## SiO2 on 4H-SiC(0001) and (000-1), added C atom (bonded to 1 C at 1.47 Å and 3 Si at 1.78 to 1.84 Å; 6.6 Å into the 4H-SiC from the interface at the Si face (0001) of 4H-SiC) at interstitial C (charge -2; 6.6 Å into the 4H-SiC from the interface at the Si face (0001) of 4H-SiC) in a stack
PBEsol ΔSCF on HSE06 geometries results
remark: atoms' shifts narrowly missed their lab check; one small model of the interface
C 1s core-level shift (CLS) referenced to the average binding energy inside the 4H-SiC with the defect absent: -1.55 eV
carbon 1s chemical shift excluding final-state screening, referred to the average photoemission line inside the defect-free SiC (4H polytype): -1.55 eV
total minus initial-state C 1s core-level shift, both referenced to the mean line inside defect-free 4H-SiC: 0.00 eV

## reaction of [In(C6H5N3)(H2O)5]³⁺ with C6H5N3 in water to yield [In(C6H5N3)2(H2O)4]³⁺ and H2O, ligand, in any protonation state: benzotriazole
r2SCAN-D4/SMD//B3LYP-D4 with 12 explicit outer waters results
remark: the same calculation in ωB97M-V/SMD missed its lab check; the method's mean absolute error on like measurements is 2.9 log units
log10 K_assoc at T = 25 °C: 1.1

## a-Y2Si2O7, one Kr atom, at one cell's lowest site, centred 2.5 Å from the nearest atom of the undisturbed glass, closest contact Kr to O 2.76 Å, at rest
r2SCAN+rVV10 results
remark: a learned potential made the glass
harmonic wavenumber ν̃ of the highest-frequency guest mode in a rigid glass matrix: 150 cm^-1
2nd highest harmonic frequency of the guest (host atoms fixed): 130 cm^-1
harmonic vibrational frequency of the guest's 3rd highest mode with the glass atoms frozen: 70 cm^-1

## gas-phase ligand exchange Ti(CH3)2Cp2 + SiH2Cl2 → Ti(CH3)Cp2Cl + SiH2ClCH3
ωB97X-D3(BJ) results
activation entropy at 298 K and 1 bar relative to the separated reactants on the singlet surface: -180.1 J/(mol K)
zero-point vibrational energy contribution to the enthalpy of activation from separated reactants along the singlet path: 8.1 kJ/mol

## TiN(100) after 5.6 per nm² N-to-3 F replacements on the bare surface, recoil ejection of F from the surface, kick along the outward normal to the F atom, which has 3 F-Ti bonds to the surface and lies 2.81 Å below the highest atom, 0.71 nm² cell at 0 K, one trajectory after a recoil of 10.77 eV
r2SCAN molecular dynamics results
outward normal displacement of F at t = 47.58 fs: 3.57 Å
outward normal displacement of F at t = 56.26 fs: 4.02 Å
outward normal displacement of F at t = 67.34 fs: 4.55 Å
outward normal displacement of F at t = 77.07 fs: 5.00 Å
outward normal displacement of F at t = 89.36 fs: 5.54 Å

## interstitial Li in amorphous Ni50Zr50, relaxed from the largest voids, mean over sites
PBEsol on r2SCAN geometries results
remark: the same calculation in r2SCAN missed its lab check; a learned potential made the glass; some hops end in hardly any well; single hops understate the barrier to diffusion
migration barrier of the lowest-energy single hop, relative to its starting site: 0.76 eV

## α-alumina in R-3c, #167, C_Al–Mg_Al center, charge -1, spin 1/2, about C1 symmetry, nucleus: Al with 6 O at 1.76 to 2.08 Å, 2.9 Å from the atom with the most spin
DD-PBE0 on HSE06 geometries results
²⁷Al nuclear quadrupole coupling constant (NQCC): -7.78 MHz
spin density integrated over the atom's Voronoi cell: 0.005 electrons

## clean Ir(111), band of the rock of CH3 bonded to Si (the 3rd highest in wavenumber of 3 such; one mode per cell) at the reacting site after the step SiHMe3 → SiMe3* + H*, 1.0 nm² cell
rev-vdW-DF2 results
remark: not checked against measurements; the product may have lower forms
IR band intensity per simulation cell (electric field along the surface normal): 0.0 km/mol

## HZO (HfZrO4) in Pc, #7, V_O–V_Zr center, on the O site with 1 Hf + 2 Zr neighbours at a mean 2.11 Å, net spin 1 μB at charge +1 and 0 μB at charge 0, in a metastable form at charge +1
HSE06 hybrid DFT results
ΔQ (+1/0): 3.13 amu^½ Å
maximum ionic displacement between the +1 and 0 charge states: 0.18 Å

## V/o-Hf0.5Zr0.5O2/V stack in short circuit ((001)-oriented Pca2_1 film, (111)-oriented metal), 8 cation planes thick, ordered alloy, bcc V strained to fit the film, abrupt single-domain model, polarization counted from cubic fluorite
LDA on r2SCAN+rVV10 geometries results
remark: the same calculation in r2SCAN+rVV10 missed its lab check; an electrode reconstructed; includes any change in the interface's bonding
electron barrier change ΔΦn upon polarization switching (away from the electrode minus toward it): -0.20 eV

## gallium phosphide (GaP) in F-43m, #216, recoiling P atom, bonded to 4 Ga, 144-atom cell at 0 K, kicked along [0.75 0.4 1], 54° from pointing at a bonded neighbour, on a line that passes 1.3 Å from the P atom 3.6 Å ahead, one trajectory after a recoil of 14.3 eV
r2SCAN molecular dynamics results
excess potential energy over the defect-free crystal at t = 434.44 fs: 10.27 eV
excess potential energy over the defect-free crystal at t = 653.79 fs: 7.01 eV

## single Zr_Ru defect on a site 2.3 Å under the stepped (10-15) surface of Ru
BEEF-vdW on rescaled rev-vdW-DF2 geometries results
remark: the same calculation in rev-vdW-DF2 missed its lab check on pure metals
substitution energy of Zr for Ru relative to bulk Zr and bulk Ru: -0.89 eV
segregation energy ΔE_seg referenced to a like site 3.9 Å beneath the surface (negative values favour this site): -0.22 eV

## germanium telluride (GeTe) in R3m, #160, polar rhombohedral structure, in biaxial tension in (0001), equal strains in the plane, free along its normal
r2SCAN meta-GGA results
remark: past the first instability in r2SCAN; on a coarse k-mesh that may miss the band edges
band gap at the r2SCAN maximum stress: 0.56 eV

## Re-doped 2H-MoS2 (P63/mmc) with 3.12% of Mo sites substituted (5.8×10²⁰ cm⁻³), bulk layered crystal, periodic array of neutral dopants, at the undoped r2SCAN+rVV10 lattice, no spin-orbit coupling
TASK on r2SCAN+rVV10 geometries results
remark: not checked against measurements
rms electron–impurity matrix element times supercell volume at momentum transfer 1.14 Å⁻¹, 0.01 eV from the band edge: 91 eV Å³

## reaction RhCp(CO)2* + O* → RhCp(CO)* + CO2* on Rh(211) precovered with 7.9 O per nm², 1.78 nm² cell
optB88-vdW//rev-vdW-DF2 results
remark: the same calculation in rev-vdW-DF2 missed its lab check on clean surfaces' barriers; the layer rearranges into a higher form than its reference, and a lower one may exist; the clean surface's value is doubtful; the barrier may be too low, as DFT didn't follow the whole path; the clean surface was searched harder than the layer; the clean surface's cell may differ in width
difference in gas-referenced transition-state energy between the covered and clean surfaces (covered − clean): 3.30 eV

## OH-covered a-HfO2 with 6.7 OH nm⁻², reaction O-H* + O-HfCl3* → (O)2HfCl2* + HCl (later ligand exchange; following O-H* + HfCl4 → O-HfCl3* + HCl; the grafted Hf is bonded to one O and one OH of the surface), 1.19 nm² cell
RPBE//r2SCAN+rVV10 results
remark: r2SCAN+rVV10 missed its lab check on barriers; a higher saddle may lie on the way; may be largely strain; one patch of a glass that a learned potential made
E_act: 1.15 eV
ΔE‡_rev (adsorbed products): 0.23 eV
overall activation energy, largest rise from any state to a later one, with desorption included: 1.15 eV

## one H atom captured in an O vacancy in a-AlSnZnO_x (Al:Sn:Zn = 1:2:4), mean over sites
DD-PBE0 results
remark: a learned potential made the glass; not checked against measurements
ΔEr per H, empty vacancy (charge 0) + H2(g) → filled vacancy (charge +1), Fermi level at the conduction-band minimum, negative = exothermic: 0.18 eV
ΔEr per H, empty vacancy (charge +2) + H2(g) → filled vacancy (charge +1), Fermi level at the conduction-band minimum, negative = exothermic: -1.09 eV

## silanol-terminated SiO2(101) in the α-cristobalite structure, αOH = 4.9 OH/nm² (single silanols only), reaction O-SbCl2* + H → O-SbCl* + HCl (ligand's removal by a hydrogen atom; following O-H* + SbCl3 → O-SbCl2* + HCl; the grafted Sb is bonded to one O of the surface), 1.63 nm² cell
r2SCAN+rVV10 results
remark: not checked against measurements
Ea from the adsorbed state: 0.06 eV
ETS − E(separated reactants): -0.04 eV
ΔE‡_rev (adsorbed products): 1.00 eV
overall activation energy, largest rise from any state to a later one, with desorption included: 0.40 eV

## pristine GaAs (110) facet, Ti atom (bonded to 4 N, and to As of the surface) of intact adsorbed Ti(NMe2)4, coverage 0.74 per nm²
r2SCAN on r2SCAN+rVV10 geometries results
initial-state Bader charge of Ti (no core hole): 1.99 e

## divanadium nitride (V2N) in P-31m, #162, Pt_i
RPBE on r2SCAN geometries results
remark: not checked against measurements
dissolution energy of Pt, referenced to bulk Pt: 4.51 eV

## diamond cubic Si in Fd-3m, Ga on Si's site next to interstitial Fe, net spin 4 μB at charge +1 and 3 μB at charge 0
HISS results
remark: such values missed their lab check
Eem for electron capture at q = +1 (vertical, if radiative): 0.98 eV
vertical excitation energy from the defect level to the CBM, initial charge state 0: 1.16 eV
vertical transition energy for radiative hole capture, initial charge state 0: 0.26 eV
vertical photoionization energy for hole emission from charge state +1: 0.44 eV

## lead zirconate (PbZrO3) in Pbam, #55, Ru_i, with the pure elements as reservoirs
HSE06 hybrid DFT results
remark: a lower state may be missing; an unsure finite-size correction; a hybrid suits this metal reservoir poorly; not checked against measurements
formation energy in the +5 charge state with the Fermi level at the valence band maximum: -5.39 eV

## 4H-silicon carbide in P63mc, #186, B_Si–Ga_Si center, 4H polytype, charge -1, C1 symmetry, local vibrational mode: the 2nd highest of 3, in a phonon gap
r2SCAN meta-GGA results
fraction of the mode's kinetic energy on a C atom 1.75 Å from the defect's B atom: 0.41
fraction of the mode's kinetic energy on a C atom 1.76 Å from the defect's B atom: 0.23
proportion of the vibrational mode's kinetic energy localised on the boron of the defect: 0.14

## Hf(CpH)CpCl adsorbed on Hf/N-terminated HfN(100)
rev-vdW-DF2 results
remark: this method missed its lab check
ΔE_form (ref. Hf(s), CH4(g), HCl(g), H2(g)): 6.55 eV